Calculated properties

1. substrate-free HfO2 film 8 cation layers thick, cut parallel to the (101) plane of the tetragonal P42/nmc crystal, 4 O removed from each face of the 45 Å² slab cell with 2 F added for each one, indexed using cell edges of 3.6, 3.6 and 5.2 Å: r²SCAN+rVV10 (remark: not checked against measurements; it may have no barrier to the lower form; only metastable) cation layer 7–8 spacing change vs. bulk (layer 1 on the higher-E_vac side) 13.9 %
2. alpha-Al2O3 in R-3c, C on Al's site next to Zn on Al's site, charge +2, spin 1, about C1 symmetry, nucleus: O with 4 Al at 1.88 to 2.05 Å, 4.48 Å from the atom with the most spin: DFT-HSE06 isotropic ¹⁷O HFCC -13.5 MHz, electron–nuclear dipolar coupling constant T for ¹⁷O (A∥ = A_iso + 2T) -15.3 MHz, Voronoi spin population of the atom 0.177 electrons, s-projected spin magnetization within the atom's PAW sphere 0.005 electrons, p-projected spin magnetization within the atom's PAW sphere 0.156 electrons
3. gas-phase dissociative ionization e⁻ + VO(OEt)3 → V(OEt)3⁺ + O + 2 e⁻: r²SCAN-D4//ωB97X-D3(BJ) (remark: not checked against measurements) thermodynamic energy threshold E_thr at 0 K 12.80 eV
4. excess Ru atom in non-crystalline Ta4N5, relaxed from the largest voids, site-averaged: RPBE on r²SCAN geometries (remark: the same calculation in r2SCAN missed its lab check; a learned potential made the glass; an estimate, as the glass settled further at some sites; the glass settled further at some sites; single hops understate the barrier to diffusion) solution energy at the saddle point of the lowest-barrier hop, relative to bulk Ru 2.18 eV
5. 4H polytype of SiC (P6₃mc) in which bismuth occupies 1.56% of the carbon sites (7.6×10²⁰ dopants per cm³), periodic supercell, dopant charge state q = 0, h site next to 4 Si, undoped r2SCAN cell parameters, site point group 3m, SOC not included: TASK on r²SCAN geometries (remark: not checked against measurements; another form is close in energy, and other methods may prefer it) E(lowest split CBM level, doped) − E_CBM(undoped) -0.512 eV, lowest-sublevel spectral weight of the split conduction band minimum (CBM) 22 %, ΔE of the second-lowest split CBM level (doped minus undoped) -0.077 eV, spectral weight of the second-lowest sublevel of the split CBM 9 %, doping-induced conduction band edge shift ΔEc for the third split level from the bottom 0.028 eV, spectral weight of the third-lowest split conduction-band-edge level 65 %
6. C substituting for Si close to the interface of SiO2 with the polar 4H-SiC surfaces, 1.3 Å into amorphous SiO2 from interface 2 (C face, (000-1), of 4H-SiC), site bonded to 4 O: DFT-HSE06 (remark: one site in one model; includes a wider rearrangement of the stack; involves a charge that breaks a bond of the interface's own; this method missed its lab check; includes rebonding) mass-weighted displacement ΔQ between charge states 0 and -2 14.6 amu^½ Å
7. amorphous InGaZnO4 cooled from the melt at 3 K/ps, O atom (neighbours Ga at 1.85 Å (which has 4 O), Ga at 1.88 Å (3 O), In at 2.37 Å (6 O), In at 2.62 Å (6 O); 3.55 Å from the defect) at an O vacancy holding one H (charge 0; as H on metal; the missing O was bonded to 3 Ga; nearest metals Ga at 1.7 Å, Ga at 1.9 Å, Ga at 2.2 Å, Ga at 3.0 Å and Zn at 3.4 Å): DFT-r2SCAN (remark: not checked against measurements; a learned potential made the glass; this form is never the stable one in HSE06) A_iso(¹⁷O) -48.8 MHz, principal ¹⁷O HFCC (smallest in magnitude) -37.0 MHz, principal ¹⁷O HFCC (middle in magnitude) -37.3 MHz, largest-magnitude principal value of the ¹⁷O hyperfine tensor -72.2 MHz
8. Al3Ru2 in I4/mmm, #139, antisite mixing between the sublattices, LRO parameter η = 0.50 (η = 1 perfectly ordered, η = 0 random), spins initialized parallel: DFT-PBEsol (remark: a cell changed shape, which a film might not allow; relaxed without spin) root mean square deviation (RMSD) of atomic positions from the lattice sites 0.33 Å, peak principal strain w.r.t. the perfect crystal of equal volume, any cell, error up to 2 percentage points 5.4 %
9. cation-codoped polar orthorhombic Hf0.5Zr0.5O2 containing Sc (12.5% of cation sites) and W (6.25% of cation sites), unstressed, a single quasi-random Hf13Zr13Sc4W2O64 supercell, uniform P reversal in which polar and spacer layers trade places: r²SCAN+rVV10 mean anion displacement relative to the cations 0.525 Å, Z* of an anion averaged over its travel -1.94 e
10. cleavage of CNH2* into CNH* + H* on a D0₂₃ ZrAl3(110) slab terminated by Al: r²SCAN+rVV10//rev-vdW-DF2 (remark: the same calculation in rev-vdW-DF2 missed its lab check) barrier height from the adsorbed reactant to the transition state 1.23 eV
11. zinc-blende SiGe in F-43m, interstitial Co, an ordered alloy, charge +1, spin 1, about Td symmetry, nucleus: Co with 4 Si at 2.45 to 2.46 Å and 6 Ge at 2.80 to 2.81 Å, part of the defect and with the most spin: DFT-HSE06 (remark: transition-metal guests' couplings missed their lab check; the orbital term is left out, and may be large) isotropic HFC a_iso for cobalt-59 -123 MHz, anisotropic ⁵⁹Co hyperfine parameter b (A∥ = a + 2b) 0.00 MHz
12. a-InGaO (In:Ga = 1:5), O atom (bonded to 1 In and 3 Ga; to 3 Ga without the defect; 2.55 Å from the defect) at an O vacancy holding two H (charge 0; as two H on metals; the missing O was bonded to 1 In and 2 Ga; nearest metals Ga at 2.0 Å, In at 2.0 Å, Ga at 2.4 Å, Ga at 3.0 Å and Ga at 3.2 Å): DFT-r2SCAN (remark: not checked against measurements; a learned potential made the glass; with the core hole its sign may differ) O 1s BE shift (initial state only) vs. mean O BE of the defect-free film 0.12 eV, initial-state chemical shift of the O 1s XPS binding energy from the same atom's defect-free value 0.28 eV
13. coplanar Se_S–V_S defect pair in 2D 2H-WS2 (free-standing monolayer): r²SCAN+rVV10 (remark: such values missed their lab check) acceptor ionization energy (−/0) 1.79 eV, transition level ε(−/0) measured down from the CBM 0.18 eV, ε(0/-1) vs. vacuum -4.16 eV
14. AlHF(ads) → AlH(ads) + F(ads) on the Pt(111) surface: optB88-vdW//rev-vdW-DF2 (remark: this method puts whole depositions too far uphill) reaction energy with each species adsorbed separately 1.47 eV
15. vitreous Si2N2O, reaction Si-O + H2S → Si-SH + H-O of one molecule with one Si-O bond, one representative site, d(Si–O) = 1.61 Å, ∠Si–O–Si = 163°, attacked Si bound to 1 O + 3 N, leaving O to 2 Si: transition-state theory on r²SCAN+rVV10 (remark: not checked against measurements; a learned potential made the glass; other bonds change too; may be several orders of magnitude too high; the highest of 2 saddles; includes the molecule's move from another atom, where it may react more easily; a higher saddle may lie on the way; no tunnelling or back reaction) lg k at 25 °C (rate constant k in s⁻¹, reactant molecule already beside the bond) -32.3
16. adsorbate-free Ni(111) surface, ordered monolayer of the phosphonic acid C6H7O3P (R-PO(OH)2 → RPO3* + H2, R = phenyl), molecules packed at 4.81 per nm², 2 to a cell: r²SCAN+rVV10 on rev-vdW-DF2 geometries (remark: not checked against measurements; uncertain by about 0.2 μB) Δμ_spin of the ferromagnetic slab (coated − uncoated) 0.2 μB per molecule
17. amorphous InGaZnO_x (In/Ga/Zn molar ratio 1/4/1), O atom (bonded to 2 Ga and 1 Zn; 3.25 Å from the defect) at an O vacancy (charge +2; the missing O was bonded to 3 Ga; nearest metals Ga at 1.7 Å, Ga at 2.3 Å, Ga at 2.3 Å, Ga at 3.4 Å and Ga at 3.6 Å): LAK on r²SCAN geometries (remark: such values missed their lab check; a learned potential made the glass) ¹⁷O quadrupole coupling constant (C_Q) -4.67 MHz
18. gaseous Ru(Me-amd)2(CO)2, name: dicarbonylbis(N,N'-dimethylacetamidinato)ruthenium: binary-encounter-Bethe (BEB) theory on G0W0 levels//ωB97X-D3(BJ) (remark: not checked against measurements) Maxwellian EII rate coefficient at kT_e = 2 eV 2.2e-15 m³/s, Maxwellian EII rate coefficient at kT_e = 3 eV 1.3e-14 m³/s, Maxwellian EII rate coefficient at kT_e = 5 eV 6.9e-14 m³/s, Maxwellian EII rate coefficient at kT_e = 10 eV 3.3e-13 m³/s
19. Zn2SnO4 (P4122) containing 7.7×10²⁰ cm⁻³ substitutional W on Zn sites (3.12% site fraction), dopants: neutral and periodic, site neighbors: 6 O, lattice: undoped r2SCAN, site symmetry: 2, SOC: off: TASK on r²SCAN geometries (remark: not checked against measurements) first moment of the minority-spin W d-derived conduction-band level, measured from the VBM 6.02 eV, bottom of the minority-spin W d level in the conduction band above the valence band edge 5.63 eV, maximum energy of the minority-spin W d level within the conduction band above the VBM 6.39 eV, occupied fraction of the W d-derived minority-spin level inside the conduction band 0.0 %, on-site W contribution to the minority-channel W d state in the conduction band 39 %
20. amorphous InGaZnO_x (In/Ga/Zn molar ratio 1/2/1), Ga atom (bonded to 6 O; to 4 O without the defect; 3.71 Å from the defect) at an O vacancy holding two H (charge 0; as two H on metals; the missing O was bonded to 2 Ga and 1 Zn; nearest metals Ga at 1.7 Å, Zn at 2.6 Å, Ga at 2.6 Å, Ga at 3.1 Å and Ga at 3.1 Å): DFT-r2SCAN (remark: not checked against measurements; a learned potential made the glass; includes a lasting rearrangement of the glass; with the core hole its sign may differ) Ga 1s BE shift (initial state only) vs. mean Ga BE of the defect-free film -0.30 eV, initial-state chemical shift of the Ga 1s XPS binding energy from the same atom's defect-free value 0.30 eV
21. silicon vacancy (V_Si) in the vicinity of the Si(001)-Si2N2O interface, distance to interface 2: 5.0 Å, within Si, site coordination: 4 Si, Fermi level: Si VBM, reference phase: Si: DFT-HSE06 (remark: one site in one model; its rebonding leaves an atom further out short of a bond; not converged with the cell's size; not checked against measurements) ΔEf, charge state +2 3.37 eV
22. Si(GeH3)2(OH)–GeH3 + H3O⁺(aq) (Si–Ge acid hydrolysis, SiGe cluster model), 3 extra explicit H2O, [etchant] = 1 M, direct route, no adduct: LC-ωPBE-D3(BJ)/SMD//B3LYP-D4 (remark: this method missed its lab check; probably too high, as the hydronium must stay beside the bond; ωB97M-V's barriers for Ge and SiGe are far above those from measured etch rates) ΔG‡(25 °C, largest rise from reactants or any earlier minimum) 156.0 kJ/mol, log10(k_Eyring/s⁻¹) per bond at 25 °C with 1 mol/L etchant -14.5
23. Al(C2H5)2(hfac) adsorbed on Al/Cu-terminated η2-CuAl(001) (axes b < c < a), hfac: hexafluoroacetylacetonate: RPBE//rev-vdW-DF2 (remark: the same calculation in rev-vdW-DF2 missed its lab check) adsorption energy (negative values indicate binding) -0.69 eV, formation energy E_f with respect to solid aluminum and gaseous CH4, H2O, HF and H2 12.29 eV
24. Ir(111) with fcc-site O at one-quarter-monolayer coverage in a (2×2) arrangement, band of the rock of CH3 bonded to C (mixed with the C-C stretch of CH3 bonded to C; one mode per cell) at the reacting site after the step Ru(EtCp)2 → C14H17Ru* + H* (Ru(EtCp)2 dissociates at a C-H bond of an ethyl's CH3), 1.0 nm² surface cell: r²SCAN+rVV10 (remark: such values missed their lab check in r2SCAN+rVV10; the product may have lower forms) ω_harm 1082 1/cm
25. bare Cu(111) slab, intact adsorbed Ni(CO)4, θ = 1.14 nm⁻²: r²SCAN on r²SCAN+rVV10 geometries surface work function in the presence of the adsorbate 4.87 eV
26. Ge(001) 2×1 surface without co-adsorbates, reaction I* + H* → HI(g) (recombinative desorption) at the two atoms of one dimer (Ge-I and Sn-H), 2.56 nm² supercell: r²SCAN+rVV10 R(I-H) in the transition-state geometry, new bond 1.65 Å, R(Sn-H) in the transition-state geometry, bond broken 2.82 Å, R(Ge-I) in the transition-state geometry, bond broken 2.93 Å, lower bound on the TS imaginary frequency 32 1/cm
27. aqueous oxidation of the Si-P bond of SiH2(OH)-PH2 (a cluster model of phosphorus-doped silicon) by H2SO5, stepwise oxidation by 1 molar preassociated etchant with 3 added explicit waters: PBE0-D3(BJ)/SMD//B3LYP-D4 (remark: this method missed its lab check; in ωB97M-V/SMD it lies below a neighboring minimum, so is no barrier from that side) Gibbs energy ΔG at 25 °C of transition state 2 (2 hydrogen transfers) referenced to infinitely separated reactants -327.3 kJ/mol, ΔG(isolated reactants → Si–P cleavage TS4) at 25 °C -334.6 kJ/mol
28. zinc blende AlN with Li on 2.08% of the cation sites and Hf on 4.17% of the cation sites, stress-free, one quasi-random Al45Hf2LiN48 cell: DFT-r2SCAN (remark: not checked against measurements) relative energy with respect to the wurtzite phase 62.3 meV per formula unit
29. aqueous Si-O scission with HF as the etching species (Si(OH)2F-OSiH3 cluster for SiO2), 4 added explicit waters, c(etchant) = 1 mol/L, associative path instead of the lowest path located: PBE0-D3(BJ)/SMD//B3LYP-D4 (remark: this method missed its lab check) ΔG‡(25 °C, largest rise from reactants or any earlier minimum) 48.9 kJ/mol
30. reaction TiCpCl2* → TiCl2* + (Cp)* on Si/Ti-terminated C54-TiSi2(131) (axes a < b < c): optB88-vdW//rev-vdW-DF2 (remark: the same calculation in rev-vdW-DF2 missed its lab check; the barrier may be too low, as DFT didn't follow the whole path; a much lower path may exist; DFT didn't follow the whole path) barrier height from the adsorbed reactant to the transition state 1.23 eV
31. Mn diffusion along the Rh(111)/Al-terminated α-Al2O3(0001) coincidence interface, lattices matched 3:1 by surface cells, in-plane rotation 30°, Al2O3 lattice strained to fit by -2.2% and -2.2%: DFT-r2SCAN (remark: this method missed its lab check; an idealized interface; the cell's two interfaces act on each other across the thin layer) ΔE_seg (reference: most stable solute site in bulk Rh, negative = segregation favored) -0.24 eV
32. hafnon (HfO4Si), La_Hf–V_O pair, charge -2, spin 1/2, about Cs symmetry, nucleus: Hf with 8 O at 2.09 to 2.35 Å, 3.54 Å from the atom with the most spin: PBEsol on HSE06 geometries (remark: hardly checked against measurements for such a metal; the orbital term is left out, and may be large; the isotropic part lacks core polarization) ¹⁷⁷Hf isotropic hyperfine parameter a_iso 12.7 MHz, ¹⁷⁷Hf anisotropic hyperfine parameter b (A∥ = a + 2b) -0.27 MHz